## ZrO₂:Ce (6.25 cat%) in the monoclinic P21/c phase, stress-free, one quasi-random Zr30Ce2O64 cell
HSE results
remark: not checked against measurements
mean high-frequency relative permittivity: 4.57

## electron-impact ion-pair formation from gas-phase PbCl₂ giving PbCl⁺ and Cl⁻
ωB97M-V//ωB97X-D3(BJ) results
remark: not checked against measurements
thermochemical reaction threshold ΔE(0 K): 7.21 eV

## AlN, Cᵢ, in its lowest form at each charge
HSE results
remark: not checked against measurements
change in defect formation energy at -1.5% volumetric strain under hydrostatic deformation, charge state +2, Fermi level at the VBM: 254 meV
change in defect formation energy at +1.5% volumetric strain under hydrostatic deformation, charge state +2, Fermi level at the VBM: -249 meV
E_form(ε_biax = -2%) − E_form(ε_biax = 0), (001) plane, q = +2, EF = EV: 14 meV
E_form(ε_biax = +2%) − E_form(ε_biax = 0), (001) plane, q = +2, EF = EV: -36 meV
ΔE_form (-1% strain, uniaxial stress ∥ [100], q = +2, EF at VBM, most stable orientation): -7 meV
ΔE_form (+1% strain, uniaxial stress ∥ [100], q = +2, EF at VBM, most stable orientation): -1 meV

## SiH₃SiH₂(a) → SiH₃(a) + SiH₂(a) on the nickel (111) surface
optB88-vdW//rev-vdW-DF2 results
remark: not checked against measurements
ΔEr (each adsorbed species calculated separately): -1.13 eV

## AlMe2Cl adsorbed on α-cristobalite SiO2(101) with 4.9 Si-CH3 per nm², coverage 0.61 per nm², intact
CCSD(T)-corrected RPA+rSE//r2SCAN+rVV10 results
remark: not checked against measurements; counts from the monomer, though the vapour can be largely dimers
adsorption energy E_ads (negative = exothermic): -0.38 eV

## Zn single atom on free-standing 1H-phase MoS₂ monolayer with one Re dopant occupying one Mo site, where it lands
r2SCAN+rVV10 results
QB(Zn): 0.09 e
shortest Zn-S distance: 3.28 Å

## CuAu-I ordered InGaAs₂ in P-4m2, Ga(As), In and Ga in alternate (001) planes (the real alloy is mostly random), charge 0, atom: In with 3 As at 2.61 to 2.74 Å and 1 Ga at 2.75 Å, 2.7 Å from the defect
r2SCAN ΔSCF results
remark: such values missed their lab check, which had only other elements; one k-point can split like atoms by about 0.3 eV
In 3d core-level shift (CLS) referenced to the ideal bulk crystal: -0.11 eV
initial-state term of ΔEB(In 3d) (defective minus perfect crystal): 0.13 eV
ΔEB(In 3d) due to final-state effects (vs. the pristine host): -0.24 eV

## Langmuir–Hinshelwood reaction between C₆H₆* and O* giving cyclo[CCHCHCHCHCH]* and OH* on Mo(321)
optB88-vdW//rev-vdW-DF2 results
remark: the same calculation in rev-vdW-DF2 missed its lab check
E_act vs. separately adsorbed reactants: 1.37 eV